{"compound": "Al8SbAs7", "space_group": "F-43m, No. 216", "system": "Au at the Al position, ordered alloy, 16e site, 3 As + 1 Sb neighbours at a mean 2.49 Å", "method": "HSE06", "distance from the Au atom to its nearest neighbour, As (charge +1) [Å]": 2.48, "displacement of the Au atom from the lattice site (charge +1) [Å]": 0.17, "distance from the Au atom to its nearest neighbour, As (charge 0) [Å]": 2.48, "displacement of the Au atom from the lattice site (charge 0) [Å]": 0.20, "distance from the Au atom to its nearest neighbour, As (charge -1) [Å]": 2.51, "displacement of the Au atom from the lattice site (charge -1) [Å]": 0.20}